Computed values

Ag2 F8 Na1 Tc1 (P2/m, #10) / r2SCAN+rVV10 / electric field gradient (EFG) Vzz at sodium nuclei -2.10 ×10²¹ V/m² / Na quadrupolar asymmetry parameter ηQ 0.42 / unsigned quadrupole coupling constant (QCC) of Na 5.28 MHz / frequency of the uppermost Na NQR line 2.71 MHz / electric field gradient (EFG) Vzz at silver nuclei 6.99 ×10²¹ V/m² / Ag quadrupolar asymmetry parameter ηQ 0.99